Calculated properties

DD-PBE0 on HSE06 geometries run on zincblende AsGa (space group F-43m, #216), Be_{Ga}–Vac_{As} center, charge +1, spin 1/2, about Cs symmetry, nucleus: As with 4 Ga at 2.45 to 2.47 Å, 2.45 Å from the atom with the most spin (remark: this charge is never the stable one; the isotropic part lacks core polarization) finished: isotropic ⁷⁵As hyperfine coupling a = 32.7 MHz, axial ⁷⁵As hyperfine coupling b (A∥ = a + 2b) = 15.0 MHz